Si7CGe6 (R3), gallium at the silicon position (site 3 of 3), substitution level 1/14 | DFT-LDA | energy of substitution: 0.52 eV
Hf2Ge (I4/mcm), manganese at the germanium position, substitution level 1/8 | DFT (PBEsol) | energy of substitution: 2.64 eV
Sr3In4Al2 (C2/m), (010) surface, 9.7 Å film | DFT (PBEsol) | surface formation energy: 0.81 J/m^2
Cu4Hg2Sn2Te7I (P1), middle pair | r2SCAN+SOC (remark: doubtful: it includes the strain energy of another functional's geometry) | pair interaction energy (negative = attractive): -0.163 eV
BaCaIrGa(11-20) slab (R3m), 8.6 Å thin film | DFT (PBEsol) | mean density of states in a window of roughly ±0.2 eV centred on E_F: 0.639 states/eV per atom
CoMnO3 (R-3), V substituting for Mn, 1 in 8 | optPBE-vdW | computed E_LUMO − E_HOMO: 0.000 eV
MgAuZn2(100) slab (I4/mmm), 8.1 Å thin film | HSE06 hybrid DFT (remark: doubtful) | mean density of states in a window of roughly ±0.2 eV centred on E_F: 0.273 states/eV per atom
Sr2Ag3ZnAl4 (C222), cadmium at the silver position (4-fold site), substitution level 1/9 | HSE06 hybrid DFT | energy of substitution: 0.03 eV